Simulation summary

Ga2 Zn1 Zr1 (P4/mmm); DFT-PBEsol; density of electronic states g(E) within roughly 0.4 eV on either side of the Fermi level: 0.273 states/eV per atom
Y3RuAl3Sn2 (P31m), neutral Ru-on-Al antisite, 27-atom cell; hybrid DFT (HSE06); density of electronic states g(E) within roughly 0.4 eV on either side of the Fermi level: 0.287 states/eV per atom
MgAg3Zn3 (P63/m), (10-10) surface, 13.0 Å film; DFT-PBEsol; surface energy per unit area: 1.1 J m⁻²
SrTl2O2 (R-3m), sheet, 2 layers; rVV10; ionisation energy: 5.1 eV